Task: estimate the Stillinger-Weber (force field) result for Cd2HgS2Te in Imm2, No. 44.
Answer: bulk modulus 54 GPa

Q: What does PET-MAD-S 1.6 (machine-learned potential) give for SrTiPt2Sn in I-4m2, No. 119?
A: The bulk modulus is 101 GPa.

Q: What does AM05 give for Mg3Se2Te in Imm2, No. 44?
A: The bulk modulus is 42 GPa.

Q: What does SevenNet-l3i5 (machine-learned potential) give for TaNbAsP in Pc, No. 7?
A: The bulk modulus is 184 GPa.

Task: estimate the PBEsol result for CsKS in P4/nmm, No. 129.
Answer: bulk modulus 18 GPa

Q: What does LDA give for PtMoTe4 in P-6m2, No. 187?
A: The bulk modulus is 51 GPa.

Task: estimate the PBEsol result for Zr5RuAl4 in P4/mmm.
Answer: bulk modulus 118 GPa

Q: What does PET-OMat-S+D3(BJ) (machine-learned potential) give for Al2IClBr4 in P1, No. 1?
A: The bulk modulus is 17 GPa.

Task: estimate the PET-MAD-S 1.6+D3(BJ) (machine-learned potential) result for KGaGe in P6_3/mmc, No. 194.
Answer: bulk modulus 34 GPa

Q: What does PBEsol give for Cs2ZnCl2F3 in Cmmm?
A: The bulk modulus is 30 GPa.

Task: estimate the SevenNet-0 (machine-learned potential) result for Cu4Ag4Ge in I4/mmm, No. 139.
Answer: bulk modulus 105 GPa

Task: estimate the PBEsol result for MnFeCo2Ni8 in Fmm2, No. 42.
Answer: bulk modulus 212 GPa

Task: estimate the PET-MAD-S 1.6 (machine-learned potential) result for Sc3Ru2Cu in P4/mmm, No. 123.
Answer: bulk modulus 110 GPa

Q: What does PET-OMat-S (machine-learned potential) give for Mg2Pd2Al in Immm, No. 71?
A: The bulk modulus is 82 GPa.

Q: What does PET-OMat-S+D3(BJ) (machine-learned potential) give for Cd2Zn3SSe4 in R3m, No. 160?
A: The bulk modulus is 58 GPa.

Task: estimate the rVV10 result for Ta3NbTe8 in R-3m, No. 166.
Answer: bulk modulus 35 GPa

Task: estimate the PBEsol result for Y4AgZn in P4/mmm, No. 123.
Answer: bulk modulus 55 GPa

Q: What does PBEsol give for Sc2FeRuIn2 in Amm2, No. 38?
A: The bulk modulus is 119 GPa.

Q: What does HSE06 give for TaIrRhZn in I-4m2, No. 119?
A: The bulk modulus is 258 GPa.

Q: What does PBEsol give for Al5P2As2Sb in Imm2?
A: The bulk modulus is 73 GPa.

Q: What does HSE06 give for TiNi2Si2 in I4/mmm, No. 139?
A: The bulk modulus is 183 GPa.

Q: What does PET-OMat-S (machine-learned potential) give for Zr3Au6Fe2Co in C2/m?
A: The bulk modulus is 115 GPa.

Q: What does PBEsol give for BaLaPd2 in P4/mmm, No. 123?
A: The bulk modulus is 53 GPa.

Task: estimate the PET-MAD-S 1.6 (machine-learned potential) result for ZrV2Mo3 in Cmmm, No. 65.
Answer: bulk modulus 153 GPa

Task: estimate the PET-OMAD-S (machine-learned potential) result for PtCu2Al in P4/mmm, No. 123.
Answer: bulk modulus 173 GPa

Task: estimate the PBEsol result for YMgB4 in P6/mmm (1 + 1 superlattice).
Answer: bulk modulus 151 GPa

Task: estimate the PET-OMat-S (machine-learned potential) result for Ca2YLuCo4Ge4 in C2/m.
Answer: bulk modulus 73 GPa

Q: What does r2SCAN give for Ge2Sn3 in Imma, No. 74?
A: The bulk modulus is 51 GPa.

Task: estimate the r2SCAN result for L12 Ni3Sn.
Answer: bulk modulus 187 GPa

Task: estimate the HSE06 result for Rb3YI6 in R-3, No. 148.
Answer: bulk modulus 9 GPa

Q: What does MACE-MPA-0 (machine-learned potential) give for Ag2HfSe3 in Imm2, No. 44?
A: The bulk modulus is 37 GPa.

Task: estimate the PET-MAD-S 1.6 (machine-learned potential) result for RuRh3 in Cmmm, No. 65.
Answer: bulk modulus 255 GPa